Calculated properties

| crystal | space group | system | functional | remark | result |
|---|---|---|---|---|---|
| amorphous SiO2 surface with OH at an areal density of 4.1 nm⁻² | - | surface O atom (bonded to Si, and to Si of the adsorbate; 0.4 Å below the adsorbate-free surface's top heavy atom; one of 2 alike) beside the adsorbed product of the step O-H* + O-SiPh(OMe)2* → (O)2SiPh(OMe)* + MeOH (earlier: SiPh(OMe)3 binds at O-H and loses OMe as MeOH), adsorbed at an areal density of 0.69/nm² | PBEsol ΔSCF on r2SCAN+rVV10 geometries | its lab check passed, but had no case like this; one small patch, and a learned potential made the glass; the surface is metastable, as it has a lower form; the product may have lower forms | EB(O 1s) (adsorbate-free surface E_vac = 0, calibrated to one experimental line) 538.11 eV; binding energy offset of the oxygen 1s photoemission peak from the substrate's own peak -0.05 eV |
| corundum-type Ga2O3 | - | lithium in an interstitial position (Li_i), charge state +1, free-carrier scattering neglected, defect concentration 1 × 10²⁰ cm⁻³, directionally averaged | PBEsol (partly with r2SCAN force constants) + T-matrix and Boltzmann transport | the same calculation in r2SCAN missed its lab check on dopants that give free carriers; the defect's scattering is probably a little low | κL at 200 K 23.5 W/(m·K); κL at 400 K 10.4 W/(m·K); κL at 600 K 6.85 W/(m·K) |
| H-terminated Si0.5Ge0.5(100)-(2×1) with one H per dimer atom | - | etch step (*Si)SiH3 + *Ge-H → *Si + *Ge + SiH4(g) (SiH4 leaving, with a neighbour's H; once the site has reacted with 2 H2), Si site with initial bond lengths Si–H 1.48, 1.48, 1.49 Å and Si–Si 2.35 Å, 2.35 Å bond cleaved, 1.22 nm² cell | r2SCAN+rVV10 | its k-points omit Γ, so the gap may be too wide; may include the relief of strain in an etched pit; one random arrangement of the alloy | position of the slab's highest occupied electronic level after the step and loss of any gaseous product (vacuum level set to zero) -5.17 eV; slab LUMO energy vs. vacuum after reaction, with any gas-phase product removed -4.49 eV |
| clean W(110) compared with amorphous SiO2 with an OH density of 4.1 nm⁻² | - | initial uptake of (cyclopentadienyl)tris(dimethylamido)hafnium with no inhibitor, gas-phase precursor at a pressure of 10 Pa | transition-state theory on r2SCAN+rVV10 (no better than guessing on published processes) | this method missed its lab check on sticking probabilities; first steps on ideal surfaces, not a film's selectivity; one patch of a glass that a learned potential made; the slab has a lower form; this approach missed its lab check on selectivity; uptake on W(110) may be too high | log10(R_W(110)/R_SiO2) for uptake at 150 °C 0.0; log10(R_W(110)/R_SiO2) for uptake at 250 °C 0.0; log10(R_W(110)/R_SiO2) for uptake at 350 °C 0.0 |
| Mg and Hf co-doped wurtzite GaN (25% and 25% of cation sites, respectively) | - | 0 GPa, one Ga24Mg12Hf12N48 quasirandom supercell, spatially uniform +P to −P switching through P6_3/mmc | r²SCAN | the same calculation in r2SCAN+rVV10 missed its lab check; real films switch at far lower fields | Ec,int from the path's maximum slope, forward direction 12.0 MV/cm; backward intrinsic coercive field (maximum-slope estimate from the switching path) 13.0 MV/cm |
| diamond cubic Si | Fd-3m | interstitial Be, net spin 0 μB at charge +2 and 1 μB at charge +1 | HISS | other motions may carry the capture; one vibration describes it poorly; such barriers missed their lab check, and real ones can be far lower | nonradiative electron capture barrier in the Marcus approximation, charge state +2 before capture 1.92 eV; activation barrier for capture of a hole at charge +1, Marcus model 0.70 eV |
| amorphous InGaZnO4 | - | O atom (bonded to 1 Ga and 2 Zn; 3.29 Å from the defect) at interstitial H (charge -1; as a hydroxyl; nearest metals Zn at 2.4 Å, Zn at 2.4 Å, Zn at 2.4 Å, Zn at 2.9 Å and Zn at 3.0 Å) | r²SCAN | not checked against measurements; a learned potential made the glass; metals trap two of the electrons, and in HSE06 such forms are almost never as stable as charge +1; includes a lasting rearrangement of the glass; without the cell's charged background, about 0.2 eV higher per unit of positive charge; with the core hole its sign may differ | initial-state O 1s binding energy relative to the average for oxygen in the defect-free film -0.38 eV; initial-state O 1s core-level binding energy shift relative to the same atom in the defect-free structure -0.05 eV |
| the Mo adatom on Mo/Si-terminated A15 Mo3Si(100) | - | ideal cut, lowest-energy termination | PBEsol + transition-state theory with r2SCAN vibrations | the same calculation in r2SCAN missed its lab check on pure metals' adatoms | decimal logarithm of the defect diffusivity D_def in cm²/s at 300 °C for the faster of two mutually perpendicular directions in the surface plane -18.8; common logarithm of the thickness–diffusivity product δD (cm³/s) for surface mass transport at 100 °C, stoichiometric crystal, faster of two perpendicular surface directions -53.0; common logarithm of the thickness–diffusivity product δD (cm³/s) for surface mass transport at 300 °C, stoichiometric crystal, faster of two perpendicular surface directions -37.9; common logarithm of the thickness–diffusivity product δD (cm³/s) for surface mass transport at 400 °C, stoichiometric crystal, faster of two perpendicular surface directions -33.7 |